Calculated properties

compound & symmetry & theory & refractive index at 589 nm (at 20° from c) & refractive index at 589 nm (along b) & refractive index at 589 nm (at 46° from a) \\
\hline
CaMn$_2$O$_8$P$_2$ & C2/c & r²SCAN+U shifted to the HSE06 gap & 1.67 & 1.68 & 1.68 \\